DFT results

Within HSE06 on r²SCAN geometries, an O atom (bonded to 3 In and 1 Zn; 2.79 Å from the defect) at an O vacancy holding one H (charge +1; as H on metal; the missing O was bonded to 3 In and 1 Zn; nearest metals In at 2.1 Å, In at 2.2 Å, Zn at 2.4 Å, In at 2.8 Å and In at 3.4 Å) in a-InGaZnO (In:Ga:Zn = 10:1:1) (remark: such values missed their lab check; a learned potential made the glass) is found to have a quadrupole coupling C_Q of ¹⁷O of 4.19 MHz.

An O atom (bonded to 2 In and 1 Zn; 3.50 Å from the defect) at an O vacancy (charge +2; the missing O was bonded to 1 In, 1 Ga and 1 Zn; nearest metals Zn at 1.7 Å, In at 2.3 Å, Ga at 2.3 Å, Ga at 3.3 Å and Zn at 3.5 Å) in reduced-density amorphous InGaZnO4 (ρ = 4.75 g cm⁻³) was studied in HSE06 on r²SCAN geometries (remark: such values missed their lab check; a learned potential made the glass), where its quadrupole coupling C_Q of ¹⁷O equals -5.77 MHz.

Within LAK on r²SCAN geometries, an O atom (bonded to 2 In and 1 Ga at 1.84 to 2.19 Å) in amorphous InGaO_x (In/Ga = 2/1) (melt-quench model no. 1, without defects) (remark: such values missed their lab check; a learned potential made the glass) is found to have a quadrupole coupling C_Q of ¹⁷O of 4.94 MHz.

Within HSE06 on r²SCAN geometries, an O atom (bonded to 1 In and 3 Zn; 3.57 Å from the defect) at an O vacancy holding two H (charge 0; as two H on metals; the missing O was bonded to 1 In and 3 Zn; nearest metals Zn at 2.0 Å, Zn at 2.1 Å, In at 2.4 Å, Zn at 2.6 Å and Zn at 2.6 Å) in amorphous InZnO_x (In/Zn = 1/5) (remark: such values missed their lab check; a learned potential made the glass) is found to have a quadrupole coupling C_Q of ¹⁷O of -2.97 MHz.

Within r²SCAN with semicore states, an O atom (bonded to 1 In, 2 Ga and 1 Zn at 1.86 to 2.17 Å) in a-InGaZnO (In:Ga:Zn = 4:2:3) (melt-quench model no. 1, without defects) (remark: such values missed their lab check; a learned potential made the glass) is found to have a quadrupole coupling C_Q of ¹⁷O of 2.96 MHz.

Within DFT-r2SCAN, an O atom (bonded to 1 In and 2 Ga at 1.85 to 2.11 Å) in amorphous In-Ga oxide (In:Ga = 1:1) (defect-free, quenched sample 4) (remark: such values missed their lab check; a learned potential made the glass) is found to have a quadrupole coupling C_Q of ¹⁷O of 5.66 MHz and a field-gradient asymmetry η of 0.12.

Within HSE06 on r²SCAN geometries, an O atom (bonded to 3 Ga at 1.88 to 1.90 Å) in amorphous In-Ga-Zn oxide (In:Ga:Zn = 1:3:2) (defect-free, quenched sample 1) (remark: such values missed their lab check; a learned potential made the glass) is found to have a quadrupole coupling C_Q of ¹⁷O of 6.65 MHz.

An O atom (bonded to 2 In, 1 Ga and 1 Zn; 3.13 Å from the defect) at an O vacancy holding two H (charge 0; as two H on metals; the missing O was bonded to 1 In, 1 Ga and 2 Zn; nearest metals In at 1.9 Å, Ga at 2.0 Å, Zn at 2.1 Å, Zn at 2.2 Å and Zn at 3.6 Å) in a-InGaZnO (In:Ga:Zn = 2:1:1) was studied in LAK on r²SCAN geometries (remark: such values missed their lab check; a learned potential made the glass), where its quadrupole coupling C_Q of ¹⁷O equals -1.14 MHz.

An O atom (bonded to 3 In at 2.04 to 2.07 Å) in a-In2O3 (melt-quench model no. 3, without defects) was studied in HSE06 on r²SCAN geometries (remark: such values missed their lab check; a learned potential made the glass), where its quadrupole coupling C_Q of ¹⁷O equals 4.80 MHz.

Within LAK on r²SCAN geometries, an O atom (bonded to 1 In and 3 Zn; to 2 In and 2 Zn without the defect; 2.42 Å from the defect) at an O vacancy (charge 0; the missing O was bonded to 1 In and 3 Zn; nearest metals In at 1.7 Å, Zn at 1.8 Å, Zn at 1.9 Å, Zn at 2.3 Å and Zn at 3.4 Å) in amorphous InZnO_x (In/Zn = 1/3) (remark: such values missed their lab check; a learned potential made the glass) is found to have a quadrupole coupling C_Q of ¹⁷O of -1.07 MHz.